Computed values

intermetallic EuIn4, film, in (110) orientation,, about 9 Å thick, with Sn for the outermost In by r²SCAN => calculated band-gap energy 0.00 eV
palladium nickel selenide Pd3NiSe6 in R3, Vac(Se)⁰ (site 1 of 2), 30-atom cell, from the pure elements by GGA-PBEsol => energy of formation 1.32 eV
PtSSe in C2/m, 2D sheet, 4 layers by HSE06+D3 => mean nearest-neighbour distance 2.409 angstrom, thickness between the outermost atoms 18.66 angstrom, mean interlayer distance 5.327 angstrom
strontium lead selenide SrPbSe2 in P4/mmm, (110) surface, 9.2 Å film by r2SCAN+SOC (remark: doubtful: it includes the strain energy of another functional's geometry) => E_surf 0.28 J/m^2
intermetallic Co3Pd4Ni in P-6m2 by EAM (force field) => shear modulus (VRH average) 55.45 GPa, E_Hill 150.5 GPa, c11 269.2 GPa, c12 157.3 GPa, c13 116.7 GPa, c33 262.1 GPa
orthorhombic TaLaO4, Pd(Ta), 12.5% Pd by Hartree-Fock => M_tot per cell 1 Bohr magnetons
titanium platinum silicide Ti2PtSi2 in P4/mbm, (100) surface, 15.4 Å film by r2SCAN+SOC (remark: doubtful: it includes the strain energy of another functional's geometry) => E_surf 2.11 J/m^2
Zr6CoIn2 in P-62m by HSE06 => bulk modulus 107 GPa
Ruddlesden–Popper V2Sr3O7, K(Sr) (9-fold site), 1 in 12 by GGA-PBEsol => electronic density of states near the Fermi level (within about 0.4 eV) 0.315 states/eV per atom, spin polarisation in the vicinity of the Fermi level 5.64 %, M_tot per cell 1.054 Bohr magnetons, highest spin moment of any atom 0.177 Bohr magnetons
intermetallic MgHfZn2 in Fm-3m by HSE06 => calculated band-gap energy 0.00 eV
Ta4SeS in Imma by rev-vdW-DF2 => calculated band-gap energy 0.00 eV
scandium nickel silicide Sc2Ni6Si, film, in (100) orientation,, about 8 Å thick (on the ordered crystal's own axes) by GAM => electronic density of states near the Fermi level (within about 0.2 eV) 0.703 states/eV per atom